Simulation summary

vacancy-ordered double perovskite cesium tellurium bromide [Fm-3m, no. 225] was studied in DFT-r2SCAN, where its direction-averaged hole mass m$_h$ (harmonic mean) equals 1.509 m₀.
Within rSCAN, tellurium incorporated on the arsenic sublattice (next to 2 Al and 2 In) in In$_2$AlAs$_3$ [I-4m2, no. 119] (6.67% Te doping) is found to have a calculated max. energy gap near E$_F$ of 0.612 eV and a calculated ε(lowest unoccupied) − ε(highest occupied) of 0.000 eV.
An atomically thin sheet of TaWSe$_4$ [Pmmn, no. 59] (N = 2 layers) was studied in DFT (LDA), where its near-Fermi-level density of states (DOS, window half-width ≈ 0.2 eV) equals 0.550 states/eV per atom.
InAl$_6$ [C2/m, no. 12] was studied in PBE+D2, where its calculated electronic band gap equals 0.0 eV.
Within DFT-PBEsol, WGeSi(100) surface [C2/m, no. 12] (film 12.4 angstroms in thickness) is found to have a mean nearest-neighbour distance of 2.591 angstrom, a distance between the top and bottom atomic planes of the slab of 10.70 angstrom and a shortest interatomic contact of 2.508 angstrom.
Phosphorus incorporated on the oxygen sublattice (site 2 of 3) in TiSi$_3$O$_8$ [Immm, no. 71] (1 in every 24 substituted) was studied in DFT-PBEsol, where its lattice parameter a equals 5.434 angstrom, its lattice constant b equals 6.043 angstrom, its lattice parameter c equals 7.017 angstrom, its average of the 3 shortest interatomic distances from the doping site equals 2.216 angstrom and its ΔV$_{atom}$/V$_{atom}$ equals 12.97 %.
zirconium titanate(001) surface [P2/c, no. 13] (film 7.6 angstroms in thickness) was studied in DFT-PBE, where its ionization energy equals 5.9 eV.
zinc-blende indium nitride(110) surface (film 16.1 angstroms in thickness) was studied in AM05, where its ionization energy equals 5.1 eV.